[r2SCAN+rVV10] hydroxylated α-Al2O3(0001), with 15.3 bridging OH per nm², band of the symmetric Ru-C stretch of CH bonded to two C and Ru (one mode per cell) at the reacting site after the step O-H* + RuCp2 → O-Ru(C5H5)* + CpH, 1.4 nm² cell (remark: such values missed their lab check in r2SCAN+rVV10; the product may have lower forms; less sure, as it couples to atoms that were held): harmonic wavenumber = 430 cm⁻¹, harmonic frequency with H replaced by D = 410 cm⁻¹
[rev-vdW-DF2 on r2SCAN+rVV10 geometries] non-crystalline GeSe2, one HF molecule, bottleneck of one cell, d(center–nearest atom) = 2.07 Å in the unperturbed host, guest–host d_min = 2.05 Å for H···Se (remark: not checked against measurements; a learned potential made the glass; a lower path may be missing): gas permeation barrier, taken as the maximum insertion energy along the easiest path through the glass with respect to the free gas = 0.10 eV, percolation barrier for diffusion through the glass, measured from the deepest site = 0.52 eV